## cubic SrMoO$_3$
r2SCAN results
magnetization M: 0.0 Bohr magnetons per atom